Calculated properties

At the Meep, on r²SCAN level, BaSrMo2O6 [Fm-3m, #225] shows an extinction ratio of the wire-grid polariser at a wavelength of 365 nm of 0.7 dB and a wire-grid transmittance T at λ = 365 nm of 93 %.

According to Meep, on r²SCAN, V3Mn2Ru [P4/mmm] (gap: HSE06, wavelength: 365, period: 100, width: 30, height: 150) has an extinction ratio of the wire-grid polariser at a wavelength of 365 nm of 43.1 dB and a wire-grid transmittance T at λ = 365 nm of 67 %.

At the Meep, on r²SCAN+U with the gap of HSE06 level, alpha-MnMoO4-type CrVO4 [C2/m] shows an extinction ratio of the wire-grid polariser at a wavelength of 365 nm of 0.4 dB and a wire-grid transmittance T at λ = 365 nm of 96 %.

At the Meep, on r²SCAN with the gap of G0W0 from r²SCAN level, NaNbO2 [P6_3/mmc, #194] (gap: G0W0, wavelength: 365, period: 100, width: 30, height: 150) shows an extinction ratio of the wire-grid polariser at a wavelength of 365 nm of 16.5 dB and a wire-grid transmittance T at λ = 365 nm of 73 %.

At the Meep, on r²SCAN level, Sc2SbS [R-3m] shows an extinction ratio of the wire-grid polariser at a wavelength of 365 nm of 20.5 dB and a wire-grid transmittance T at λ = 365 nm of 65 %.

At the Meep, on r²SCAN level, La3HgO [Imma, #74] shows an extinction ratio of the wire-grid polariser at a wavelength of 365 nm of 14.7 dB and a wire-grid transmittance T at λ = 365 nm of 60 %.

At the Meep, on r²SCAN level, Tm2Te5 [Cmcm, #63] shows an extinction ratio of the wire-grid polariser at a wavelength of 365 nm of 26.5 dB and a wire-grid transmittance T at λ = 365 nm of 66 %.

According to Meep, on r²SCAN, Mg2Ag6Sb [P4_2/mnm, #136] has an extinction ratio of the wire-grid polariser at a wavelength of 365 nm of 23.0 dB and a wire-grid transmittance T at λ = 365 nm of 69 %.

According to Meep, on r²SCAN+rVV10 with the gap of G0W0 from r²SCAN, Mg3ZnTe4 [P-43m, #215] (gap: G0W0, wavelength: 365, period: 100, width: 30, height: 150) has an extinction ratio of the wire-grid polariser at a wavelength of 365 nm of 0.8 dB and a wire-grid transmittance T at λ = 365 nm of 96 %.

At the Meep, on r²SCAN+U with the gap of HSE06 level, Li4Ni3Ti3Nb2O16 [Cm, #8] shows an extinction ratio of the wire-grid polariser at a wavelength of 365 nm of 0.3 dB and a wire-grid transmittance T at λ = 365 nm of 96 %.

According to Meep, on r²SCAN+U with the gap of HSE06, CaMoO3 [Pnma, #62] has an extinction ratio of the wire-grid polariser at a wavelength of 365 nm of 5.1 dB and a wire-grid transmittance T at λ = 365 nm of 86 %.

According to Meep, on r²SCAN, Ti3Mn [Fm-3m, #225] (gap: HSE06, wavelength: 365, period: 100, width: 30, height: 200) has an extinction ratio of the wire-grid polariser at a wavelength of 365 nm of 57.4 dB and a wire-grid transmittance T at λ = 365 nm of 55 %.

At the Meep, on r²SCAN+rVV10 level, Co3PtTe8 [C2/m, #12] shows an extinction ratio of the wire-grid polariser at a wavelength of 365 nm of 25.1 dB and a wire-grid transmittance T at λ = 365 nm of 65 %.

According to Meep, on r²SCAN with the gap of HSE06, LiCu2O2 [Pnma, #62] has an extinction ratio of the wire-grid polariser at a wavelength of 365 nm of 6.6 dB and a wire-grid transmittance T at λ = 365 nm of 86 %.

At the Meep, on r²SCAN+U level, FePtO4 [I41md] shows an extinction ratio of the wire-grid polariser at a wavelength of 365 nm of 15.2 dB and a wire-grid transmittance T at λ = 365 nm of 73 %.

At the Meep, on r²SCAN level, Hf7N8 [P-1, #2] shows an extinction ratio of the wire-grid polariser at a wavelength of 365 nm of 6.3 dB and a wire-grid transmittance T at λ = 365 nm of 76 %.

According to Meep, on r²SCAN, SmPtSi [I41md] has an extinction ratio of the wire-grid polariser at a wavelength of 365 nm of 16.1 dB and a wire-grid transmittance T at λ = 365 nm of 68 %.

At the Meep, on r²SCAN level, CrMnSb2 [P-3m1, #164] shows an extinction ratio of the wire-grid polariser at a wavelength of 365 nm of 27.3 dB and a wire-grid transmittance T at λ = 365 nm of 65 %.

At the Meep, on r²SCAN level, HfTa3C2 [P-3m1, #164] shows an extinction ratio of the wire-grid polariser at a wavelength of 365 nm of 32.2 dB and a wire-grid transmittance T at λ = 365 nm of 65 %.

At the Meep, on r²SCAN+rVV10 level, Sc7As3Te6 [C2/m, #12] shows an extinction ratio of the wire-grid polariser at a wavelength of 365 nm of 26.2 dB and a wire-grid transmittance T at λ = 365 nm of 66 %.

According to Meep, on r²SCAN+U with the gap of HSE06, NiSn(BO3)2 [R-3, #148] has an extinction ratio of the wire-grid polariser at a wavelength of 365 nm of 0.0 dB and a wire-grid transmittance T at λ = 365 nm of 96 %.

According to Meep, on r²SCAN, TbPd2Cu3 [P6/mmm, #191] has an extinction ratio of the wire-grid polariser at a wavelength of 365 nm of 23.2 dB and a wire-grid transmittance T at λ = 365 nm of 66 %.

According to Meep, on r²SCAN+U with the gap of HSE06, ScCr2SbO8 [Cm, #8] has an extinction ratio of the wire-grid polariser at a wavelength of 365 nm of 4.1 dB and a wire-grid transmittance T at λ = 365 nm of 86 %.

At the Meep, on r²SCAN+rVV10 level, CuNiS2 [P3m1, #156] shows an extinction ratio of the wire-grid polariser at a wavelength of 365 nm of 9.6 dB and a wire-grid transmittance T at λ = 365 nm of 60 %.

According to Meep, on r²SCAN, Sc5HfC4 [C2/m, #12] has an extinction ratio of the wire-grid polariser at a wavelength of 365 nm of 19.4 dB and a wire-grid transmittance T at λ = 365 nm of 66 %.

According to Meep, on r²SCAN, V3GeN [Cmcm, #63] has an extinction ratio of the wire-grid polariser at a wavelength of 365 nm of 27.2 dB and a wire-grid transmittance T at λ = 365 nm of 65 %.

At the Meep, on r²SCAN level, Pt2In [I4_1/amd, #141] shows an extinction ratio of the wire-grid polariser at a wavelength of 365 nm of 24.4 dB and a wire-grid transmittance T at λ = 365 nm of 65 %.

According to Meep, on r²SCAN, GdPt2Ga2 [P4/nmm, #129] has an extinction ratio of the wire-grid polariser at a wavelength of 365 nm of 22.5 dB and a wire-grid transmittance T at λ = 365 nm of 65 %.

According to Meep, on r²SCAN with the gap of HSE06, SmCrS3 [Pnma, #62] has an extinction ratio of the wire-grid polariser at a wavelength of 365 nm of 20.7 dB and a wire-grid transmittance T at λ = 365 nm of 70 %.

At the Meep, on r²SCAN level, LiTi3O6 [C2/m, #12] shows an extinction ratio of the wire-grid polariser at a wavelength of 365 nm of 1.8 dB and a wire-grid transmittance T at λ = 365 nm of 93 %.

At the Meep, on r²SCAN level, LaZrIr [P4/nmm, #129] shows an extinction ratio of the wire-grid polariser at a wavelength of 365 nm of 30.1 dB and a wire-grid transmittance T at λ = 365 nm of 65 %.

At the Meep, on r²SCAN with the gap of HSE06 level, Ba2FeO4 [P2_1/c, #14] shows an extinction ratio of the wire-grid polariser at a wavelength of 365 nm of 1.6 dB and a wire-grid transmittance T at λ = 365 nm of 92 %.